First-principles data

1. ZnTeO4 (space group Pbcn): DFT-r2SCAN net magnetic moment 0.00 μB/atom
2. rhombohedral Ba2BiIrO6 (space group R-3): DFT-r2SCAN (remark: the magnetic order is undecided) net magnetic moment 0.20 μB/atom
3. monoclinic Na2Sn(C2O4)2 (space group C2/c): DFT-r2SCAN net magnetic moment 0.00 μB/atom
4. monoclinic Sr2TmBiO6 (space group P2_1/c): r²SCANh (remark: 4f moments left out) net magnetic moment 0.00 μB/atom
5. Zr3TiO8 (space group I-42m): DFT-HSE06 net magnetic moment 0.00 μB/atom
6. orthorhombic Cu5As (space group Cmmm): r²SCAN+rVV10 net magnetic moment 0.00 μB/atom
7. BiAlTeO6 (space group P-31c): DFT-r2SCAN net magnetic moment 0.00 μB/atom
8. orthorhombic SrSeO3 (space group Pnma): HSE06+D3 net magnetic moment 0.00 μB/atom
9. cubic MgHfIr2 (space group Fm-3m): DFT-r2SCAN net magnetic moment 0.00 μB/atom
10. tetragonal ZnInGaTe4 (space group I-4): DFT-r2SCAN net magnetic moment 0.00 μB/atom
11. cubic Ta3Ni2Si (space group Fd-3m): DFT-r2SCAN net magnetic moment 0.00 μB/atom
12. orthorhombic Li2PdO2 (space group Immm): DFT-HSE06 net magnetic moment 0.00 μB/atom
13. Cd3BeSe4 (space group P-43m): r²SCAN+rVV10 net magnetic moment 0.00 μB/atom
14. tetragonal ThSiO4 (space group I4_1/amd): r²SCAN+rVV10 net magnetic moment 0.00 μB/atom
15. orthorhombic ordered ThGe0.5Si0.5 (space group Pmc2_1): DFT-r2SCAN net magnetic moment 0.00 μB/atom
16. orthorhombic Mg2CrGa3 (space group Amm2): DFT-r2SCAN net magnetic moment 0.00 μB/atom
17. HfPdCuIn (space group F-43m): DFT-PBEsol net magnetic moment 0.00 μB/atom
18. monoclinic Ba2Sr5B4S13 (space group C2/c): DFT-HSE06 net magnetic moment 0.00 μB/atom
19. monoclinic Sc7C5 (space group C2/m): DFT-r2SCAN net magnetic moment 0.00 μB/atom
20. monoclinic ordered Sb2Te1.5Se1.5 (space group P2_1/m): r²SCAN+rVV10 net magnetic moment 0.00 μB/atom
21. orthorhombic Li2SiOS2 (space group Cmc2_1): HSE06+D3 net magnetic moment 0.00 μB/atom
22. trigonal NaGeSbTe3 (space group P3m1): r²SCAN+rVV10 net magnetic moment 0.00 μB/atom
23. β-Nb2N (space group P-31m): OFR2 net magnetic moment 0.00 μB/atom
24. orthorhombic Hf2N (space group Pnnm): r²SCAN+rVV10 net magnetic moment 0.00 μB/atom